Task: estimate the r2SCAN meta-GGA result for Zn-substituted 4H-SiC (P63mc, 6.25% of Si atoms replaced, dopant density 3.0×10²¹ cm⁻³) (neutral dopant in a periodic supercell, hexagonal site with 4 C neighbors, undoped r2SCAN lattice parameters, 3m site symmetry, without SOC) (remark: not checked against measurements; another form is close in energy, and other methods may prefer it; its carriers are neither clearly free nor bound; the valence band edge is ill-defined).
Answer: computed first moment of the lowest minority-spin in-gap impurity band above the VBM 0.08 eV, computed bottom of the lowest minority-spin impurity band in the gap, above the valence band edge -0.18 eV, computed top of the lowest minority-spin impurity band in the gap above the valence band edge 0.87 eV, occupancy of the lowest minority-spin impurity band in the band gap 77 %, Zn-projected weight of the lowest spin-minority gap impurity band 18 % and weight of the lowest minority-spin in-gap impurity band on the atoms neighboring Zn 44 %

Task: estimate the r²SCAN on HSE06 geometries result for C on N's site next to Mg on Si's site in beta-Si3N4 [P63/m] (charge 0, spin 1/2, on the N site with 3 Si at a mean 1.73 Å, about C1 symmetry, nucleus: Si with 3 N at 1.71 to 1.73 Å and 1 C at 1.91 Å, 1.91 Å from the atom with the most spin, the lower in isotropic coupling's size of 2 such) (remark: the isotropic part lacks core polarization).
Answer: isotropic part of the ²⁹Si hyperfine tensor 17.4 MHz and ²⁹Si anisotropic hyperfine parameter b (with A∥ = a + 2b) -1.89 MHz

Task: estimate the RPBE on r²SCAN geometries result for cadmium impurity atoms dissolved in Nb4N3 [I4/mmm] (chemical potentials bounded by the elemental phases or spontaneous vacancy formation, competing compounds not considered) (remark: not checked against measurements).
Answer: equilibrium interstitial diffusion activation energy Q in the Nb-rich limit, measured from its lowest-energy site 6.59 eV and equilibrium interstitial diffusion activation energy Q in the N-rich limit, measured from its lowest-energy site 7.96 eV

Q: What does DFT (PBEsol) give for the band of the Si-Cl stretch of Cl bonded to Si (2 modes per cell) at the reacting site after the step SiH2Cl2(g) → SiH2Cl* + Cl* (at two neighbouring top atoms (bare Si and bare Si)) on otherwise H-covered Si(111) (1.2 nm² cell) (remark: the product may have lower forms)?
A: The harmonic vibrational frequency (intensity-weighted average) is 529 cm-1.